Calculated properties

Zr3CN in #155, neutral O interstitial defect, 30-atom cell
functional: GGA-PBE
N(E) within ~0.4 eV of E_F: 0.496 states/eV per atom